DFT results

HSE06 hybrid DFT gives ordered Fe3Ga0.5In0.5 (P4/mmm, No. 123) (remark: doubtful: it relaxed to a cell whose proportions differ from the given one's by over 8%) a bulk modulus of 119 GPa.

GGA-PBEsol predicts that HfPd2NiGe2 (P-4m2) has a density of states within about 0.2 eV of the Fermi level of 0.630 states/eV per atom.

MACE-MPA-0 (machine-learned potential) gives Ni5U (F-43m, No. 216) (biaxial ε∥ = +3%, (001) plane) a lowest optical phonon at the zone centre (negative if imaginary) of 57.36 cm⁻¹.

HSE06+D3(BJ) gives C6H6N4O2 (P-1, No. 2) (biaxial ε∥ = -2%, (100) plane) a theoretical smallest direct gap of 3.989 eV.

BEEF-vdW predicts that CoNi2Sn8 (P-1) has a formation energy of 0.0 eV/atom.

GGA-PBEsol gives Sc3CoAg2 (P4/mmm) (+2.25% biaxial strain in the (001) plane) a lattice constant a of 3.255 Å, a lattice constant c of 10.19 Å, a density of 6.299 g/cm³, a mean distance to the nearest neighbour of 2.829 Å, a shortest distance from Co to its first shell of neighbours of 2.734 Å and a longest distance from Co to its first shell of neighbours of 2.734 Å.

DFT-LDA predicts that MnRuZnGa (F-43m) (spins up-up-down-down) has a net magnetic moment of 0.0 μB/atom.

PBEsol+DMFT predicts that Pd9FeMn2 (P-3m1, No. 164) has a largest lasting moment of a d shell in the paramagnet of 4.103 μB and a largest instantaneous moment of a d shell of 4.181 μB.

GGA-PBEsol gives MnCuSrGe2 (I-4m2, No. 119) (+2% uniaxial strain parallel to [001]) a mean transverse strain of -0.621 %.

PET-MAD-S 1.6 (machine-learned potential) predicts that Bi8AuPt3 (R-3, No. 148) has an elastic constant C44 of 29.57 GPa, a Poisson's ratio (Hill average) of 0.348, a longitudinal speed of sound in a polycrystal of 3.055 km/s, a transverse speed of sound in a polycrystal of 1.476 km/s and an elastic Debye temperature of 165.9 K.

GAM predicts that TaNb2W4Cu (R-3m) has a density of states within about 0.2 eV of the Fermi level of 0.708 states/eV per atom.

MACE-MPA-0 (machine-learned potential) gives AuCs5O2Se (P4/mmm, No. 123) an elastic constant C44 of 5.45 GPa, a Poisson's ratio (Hill average) of 0.292, a longitudinal speed of sound in a polycrystal of 2.467 km/s, a transverse speed of sound in a polycrystal of 1.336 km/s and an elastic Debye temperature of 131.0 K.